First-principles data

At the hybrid DFT (HSE06) level, a defect pair of a substitutional N atom and a substitutional Pt atom in Si (charge state 0, total spin 1/2, approximate point group C1) (remark: this charge is never the stable one) shows a total net spin on nitrogen atoms of 0.02 electrons, a total net spin on platinum atoms of 0.26 electrons and a total net spin on silicon atoms of 0.72 electrons.
At the PBEsol on HSE06 geometries level, a defect pair of a F-for-O substitution and a F-for-O substitution in alpha-quartz SiO2 (charge -1, spin 1/2, about C1 symmetry, nucleus: F with 1 Si at 1.58 Å, part of the defect, 3.09 Å from the atom with the most spin) (remark: this charge is never the stable one) shows a N↑ − N↓ in the atom's Voronoi cell of 0.001 electrons.
At the r2SCAN+rVV10 level, the etch step HF(g) → F (on 1 Zr) + H (on 1 N) (HF splitting its H-F bond, starting over Zr and N) on ZrN (100) surface, no adsorbates (surface area of 1.36 nm² per cell) (remark: its electronic state is in doubt) shows a ZPVE correction to ΔE_rxn (product relative to separated reactants) of 0.08 eV.
At the PBE0-D3(BJ)//ωB97X-D3(BJ) level, Br⁺ fragment ion production via e⁻ + TaCl3Br2 → TaCl3Br + Br⁺ + 2e⁻ in the gas phase (remark: not checked against measurements) shows a thermochemical threshold E_th(0 K) of 14.70 eV.
At the B2GP-PLYP-D3(BJ)//ωB97X-D3(BJ) level, the gas-phase dissociative ionization e⁻ + Te(vinyl)2 → Te(vinyl)⁺ + C2H3 + 2 e⁻ (remark: not checked against measurements) shows a thermochemical threshold E_th(0 K) of 10.82 eV.
According to HSE06 on r2SCAN geometries, an O atom (bonded to 1 In and 2 Ga; 3.17 Å from the defect) at an O vacancy holding one H (charge -1; as H on metal; the missing O was bonded to 2 In and 1 Ga; nearest metals In at 1.8 Å, Ga at 2.1 Å, In at 2.4 Å, In at 3.5 Å and Ga at 3.5 Å) in amorphous InGaZnO4 (cooled at 270 K/ps) (remark: such values missed their lab check; a learned potential made the glass; it may ionize in a larger cell; metals trap two of the electrons, and in HSE06 such forms are almost never as stable as charge +1) has an oxygen-17 quadrupolar coupling C_Q of 5.33 MHz.
At the HSE06 at r2SCAN's lattice level, interstitial O in beta-Si3N4 (P63/m) (charge +1, C1 symmetry) shows an O–N bond length at the defect of 1.292 angstrom.
According to DFT (r2SCAN), an O atom (neighbours Zn at 1.97 Å (which has 4 O), Zn at 1.98 Å (4 O), In at 2.09 Å (5 O), Zn at 2.37 Å (4 O); 2.52 Å from the defect) at an O vacancy holding one H (charge +1; as H on metal; the missing O was bonded to 1 In and 3 Zn; nearest metals Zn at 1.9 Å, Zn at 2.0 Å, In at 2.3 Å, Zn at 2.4 Å and Zn at 3.1 Å) in amorphous indium-zinc oxide (1:3 In:Zn) (remark: such values missed their lab check; a learned potential made the glass) has an oxygen-17 quadrupolar coupling C_Q of 3.88 MHz and an asymmetry parameter η of the electric field gradient tensor of 0.67.
At the DFT (r2SCAN) level, Rh(111) under a methylated silica monolayer that faces it with 4 methyl groups per Si8O12 cell (a proxy for a low-k dielectric) (remark: not checked against measurements; an idealized interface; one of the cells came out magnetic) shows an interfacial adhesion energy of 0.073 J/m².
At the PBEsol ΔSCF on r2SCAN geometries level, O on N's site next to interstitial H in wurtzite AlN (P63mc) (charge 0, atom: N with 4 Al at 1.85 to 1.91 Å, 2.3 Å from the defect) (remark: such values missed their lab check) shows a N 1s binding energy shift with respect to the pristine bulk of -0.32 eV.
According to RPBE//rev-vdW-DF2, RhZn13 (C2/m) (remark: not checked against measurements) has a heat of formation of -0.12 eV per atom.
At the r2SCAN + Kubo-Greenwood on PBEsol geometries level, Ni2Si in the amorphous state (generated by the melt-quench method, ionic motion neglected) (remark: this method missed its lab check on glasses; a learned potential made the glass) shows a ρ(T → 0) of 125 μΩ cm.
At the harmonic transition-state theory on r2SCAN+rVV10//rev-vdW-DF2 level, the reaction Cu(Me-amd)* → Cu* + Me-amd* on Cu(111) (Me-amd: N,N'-dimethylacetamidinate) (remark: the same calculation in rev-vdW-DF2 missed its lab check on barriers; the saddle has no imaginary mode on a rigid slab) shows a base-10 logarithm of the forward reaction rate constant in s⁻¹ at 200 °C of 10.7, a base-10 logarithm of the forward reaction rate constant in s⁻¹ at 300 °C of 11.0, a base-10 logarithm of the forward reaction rate constant in s⁻¹ at 400 °C of 11.3, a 300 °C reverse rate constant per site at unit coverages, log10(k/s⁻¹) of 11.3 and a reactive sticking coefficient at 300 °C (log10) of 0.0.
According to rev-vdW-DF2//r2SCAN+rVV10, the reaction O(g) → O(surface) on Al(110) slab, initially bare, with O surface coverage of 6.7 atoms per square nanometre (surface area of 0.90 nm² per cell) (remark: r2SCAN+rVV10 missed its lab check; a rebuilt layer, which a real surface needn't reach) has a coverage-averaged reaction energy, 0 → this coverage of -7.69 eV.
At the rev-vdW-DF2 level, H2O adsorbed on Rh(111) precovered with 11.9 O per nm² (1.01 nm² cell) (remark: this method missed its lab check on clean surfaces) shows an adsorption energy E_ads (negative = bound) of -0.65 eV and an adsorption energy relative to that on the clean surface (positive = destabilized) of -0.15 eV.
At the DD-PBE0 on r2SCAN+rVV10 geometries level, BaZrO3 in its perovskite form ((110)-oriented film under 0% biaxial strain, space group C2/c) (remark: not checked against measurements; its symmetry isn't settled) shows a calculated VBM–CBM gap of 5.07 eV.
According to HSE06 on r2SCAN+rVV10 geometries, a free-standing (100) film of 6 cation layers cut from antipolar orthorhombic (Pbca) HfO2 (indexed on a 10.0 × 5.2 × 5.0 Å cell, with 2 × (O replaced by NH) on each face per 26 Å² cell) (remark: not checked against measurements; sensitive to the arrangement of H; the k-mesh can miss a band edge) has an ionisation energy I (mean of top and bottom faces) of 6.18 eV, an electron affinity χ (two-surface average) of 1.58 eV and a calculated VBM–CBM gap (counting any surface states) of 4.60 eV.
According to r2SCAN-D4//ωB97X-D3(BJ), gas-phase dissociative attachment (e + In(SH)3 → SH + In(SH)2⁻) (remark: not checked against measurements) has a thermochemical threshold E_th(0 K) of 0.41 eV.
At the DFT (PBEsol) level, a Hf-for-Si substitution in zinc-blende Ge0.5Si0.5 (ordered cell, neutral defect) (remark: from a small supercell, whose images affect the defect strongly) shows a diagonal element of the isotropic on-site force-constant matrix of Hf of 12.3 eV/Å².
At the PBEsol + non-self-consistent spin-orbit coupling on rescaled r2SCAN geometries level, a free-standing 0.67 nm thick (100) film of NbP (I41md) (4 atomic layers, 300 K, current along [001]) (remark: not checked against measurements) shows a Sharvin conductance per unit width with E_F shifted by -0.2 eV of 1.42 G₀/nm, a Sharvin conductance per unit width with E_F shifted by -0.1 eV of 1.65 G₀/nm, a Sharvin conductance per unit width with E_F shifted by +0.1 eV of 3.02 G₀/nm and a Sharvin conductance per unit width with E_F shifted by +0.2 eV of 2.58 G₀/nm.
At the ωB97M(2)//PBE0-D3(BJ) level, the gas-phase reaction SiH3(SH) → SiH3 + SH (remark: not checked against measurements) shows a bond dissociation enthalpy at 298 K of 369.5 kJ mol⁻¹.
According to DFT (r2SCAN), Ga2O3 (C2/m) (β-Ga2O3 structure type with b < c < a and β = 104°, under (001) biaxial tension, equal in-plane strains, zero out-of-plane normal stress) (remark: past the first instability in r2SCAN) has a stiffness of the softest long-wavelength acoustic mode at 6% biaxial strain of -23.8 GPa and a stiffness of the softest long-wavelength acoustic mode at 10% biaxial strain of -1300.4 GPa.
According to ωB97X-D3(BJ), the vapor-phase ligand metathesis of Nb(CH3)3Cl2 with Al(CH3)3 giving Nb(CH3)4Cl and Al(CH3)2Cl has a length of the reacting Nb–Cl bond in the first reactant of 2.32 angstrom, a Mayer bond order (MBO) of the reactive Nb–Cl bond in the first reactant of 1.15, a Hirshfeld charge of Nb in the first reactant of 0.79 e, a separation between the Al and C atoms of the second reactant's reacting bond of 1.96 angstrom, an Al-C Mayer BO (reacting bond, reactant 2) of 1.05 and a Hirshfeld charge at the Al center of the second reactant of 0.59 e.
At the r2SCAN with HSE06 band edges level, interstitial Cu in monoclinic ZrO2 (P21/c) (remark: a lower state may be missing; such peaks were too low in GaN) shows a luminescence band maximum for radiative capture of an electron by the defect with charge +2 of 1.60 eV.
At the r2SCAN+rVV10 level, a (001)-oriented ferroelectric KNbO3 film (P4mm) sandwiched between short-circuited ruthenium-terminated RuAl(001) electrodes (t_FE = 17 cation layers, KO-terminated, RuAl (CsCl type) strained to the FE lattice, sharp interfaces, single domain) (remark: not checked against measurements; the electrode is strained by up to 5.8%) shows a mid-film strain along the film normal, referenced to bulk with identical in-plane lattice constants of -0.4 %.
According to DFT (r2SCAN), an O atom (bonded to 2 In at 1.99 Å) in amorphous In-Ga-Zn oxide (In:Ga:Zn = 2:1:1) (defect-free, quenched sample 5) (remark: such values missed their lab check; a learned potential made the glass) has an oxygen-17 quadrupolar coupling C_Q of 5.71 MHz and an asymmetry parameter η of the electric field gradient tensor of 0.72.
At the PBEsol on r2SCAN+rVV10 geometries level, an isolated slab with 8 metal-atom layers built from bulk P42/nmc Hf0.5Zr0.5O2 in the (112) orientation (1 H2O adsorbed on each side of the slab per 37 Å² cell, Hf and Zr on alternating planes, indexed to a 3.6 × 3.6 × 5.2 Å bulk cell) (remark: not checked against measurements; it may have no barrier to the lower form; sensitive to the arrangement of H; only metastable) shows an absolute difference in E_vac between the top and bottom surfaces of 0.22 eV.
At the r2SCAN+rVV10 level, one CO2 molecule in organosilicate glass (SiCOH) with one methyl group to each Si (modelled as Si22C22O33H66) (at one cell's bottleneck, centred 2.23 Å from the nearest atom of the undisturbed glass, closest contact O to H 2.40 Å) (remark: the glass is a bond-switching model; one of the path's saddles is unconfirmed, so the barrier may be too low) shows a hop length d over the migration barrier of 2.7 angstrom, a maximum host-atom displacement between the endpoints of the migration step of 1.0 angstrom, a single-jump E_a from the less stable side (coarser settings) of 0.02 eV and a saddle-point energy of that single hop relative to its lower-energy endpoint (lower-precision settings) of 0.20 eV.
At the harmonic transition-state theory on optB88-vdW//rev-vdW-DF2 level, the reaction Al(CH3CH(CH2)CH3)(Me-amd)* → Al(Me-amd)* + CH3CH(CH2)CH3* on Al/Sc-terminated Al3Sc(111) (Me-amd: N,N'-dimethylacetamidinate) (remark: the same calculation in rev-vdW-DF2 missed its lab check on barriers) shows a base-10 logarithm of the forward reaction rate constant in s⁻¹ at 200 °C of 1.4, a base-10 logarithm of the forward reaction rate constant in s⁻¹ at 300 °C of 3.7, a base-10 logarithm of the forward reaction rate constant in s⁻¹ at 400 °C of 5.3 and a 300 °C reverse rate constant per site at unit coverages, log10(k/s⁻¹) of 9.0.
At the r2SCAN+rVV10//rev-vdW-DF2 level, the reaction Al(EtCp)(CH3)* → Al(EtCp)* + CH3* on Al-terminated RuAl(100) (remark: this method puts whole depositions too far uphill) shows a ΔE_rxn (species adsorbed separately) of 0.52 eV.
At the ωB97M-V//r2SCAN+rVV10 level, the reaction Hf(PMe3)* + PMe3(g) → Hf(PMe3)2* at a top Hf atom (originally bonded to 6 F) on amorphous HfF4 (1.39 nm² cell) (remark: not checked against measurements; a state may be metastable; one site of one small amorphous model) shows a ligand-uptake reaction energy of -0.52 eV.
According to binary-encounter-Bethe (BEB) theory on Hartree-Fock orbitals with an ωB97M-V threshold, gaseous PEt2 (name: diethylphosphorus) (remark: not checked against measurements) has a total electron-impact ionization cross section at the peak of 14.9 Å² and an electron energy E_max at peak ionization cross section of 69 eV.